Formula	Space group	Theory	Result
Cd6Zn2Se5Te3	P3m1	HSE	CBM effective mass 0.11 m₀
trigonal ZrHfS2Te2	P-3m1, no. 164	optB88-vdW	average DOS within approximately ±0.2 eV of the Fermi level 0.330 states/eV per atom